Calculated properties

Q: What does HSE06 give for Co$_{2}$MgZr$_{3}$(101) surface (#123) (5.9-Å-thick slab) (remark: doubtful: it includes the strain energy of another functional's geometry)?
A: The surface energy σ is 2.2 J/m2.

Q: What does r2SCAN give for Pb$_{2}$SeSnTe$_{2}$(11$\bar{2}$0) surface (#156) (6.7-Å-thick slab)?
A: The surface energy σ is 0.4 J/m2.

Task: estimate the r2SCAN+SOC result for the (100) surface of CsCuBr3 (I4/mmm) (11.0 Å film) (remark: doubtful: it includes the strain energy of another functional's geometry).
Answer: surface energy σ 0.1 J/m2

Task: estimate the PBEsol result for AuNb$_{4}$(100) surface (#12) (6.7-Å-thick slab).
Answer: surface energy σ 3.4 J/m2

Task: estimate the HSE06 result for Co$_{4}$Fe(110) surface (#87) (13.2-Å-thick slab) (remark: doubtful: it includes the strain energy of another functional's geometry).
Answer: surface energy σ 2.4 J/m2

Q: What does HSE06 give for ScSnZn(010) surface (#62) (6.4-Å-thick slab) (remark: doubtful: it includes the strain energy of another functional's geometry)?
A: The surface energy σ is 1.0 J/m2.

Task: estimate the HSE06 result for Fe$_{3}$Si$_{4}$(001) surface (#12) (13.3-Å-thick slab) (remark: doubtful: it includes the strain energy of another functional's geometry).
Answer: surface energy σ 1.6 J/m2

Task: estimate the SG4 result for CHfNbSn(11$\bar{2}$0) surface (#164) (8.2-Å-thick slab) (remark: doubtful: it includes the strain energy of another functional's geometry).
Answer: surface energy σ 2.4 J/m2